DFT results

In the lab, ZnS (wurtzite, P63mc) shows a size of the birefringence of 0.02. Calculations on wurtzite ZnS (wavelength: 1064) with crystal optics for second-harmonic generation (r2SCAN's bands, shifted to HSE06's gap) yield a birefringence at 1064 nm of 0.021.